Simulation summary

1. InZn2Sr (R3m), (11-20) facet, 6.6-Å-thick slab: rev-vdW-DF2 (remark: doubtful: it includes the strain energy of another functional's geometry) specific surface energy 0.74 J m-2
2. NiCoRhIr (R3m), (11-20) facet, 3.9-Å-thick slab: MACE-MPA-0 (machine-learned potential) specific surface energy 2.36 J m-2
3. ScGa (Cmcm), (100) surface, 15.8 Å film: DFT-LDA (remark: doubtful: it includes the strain energy of another functional's geometry) specific surface energy 1.68 J m-2
4. Ba4Mg5La (P4/mmm), (110) surface, 8.9 Å film: SOGGA (remark: doubtful: it includes the strain energy of another functional's geometry) specific surface energy 0.55 J m-2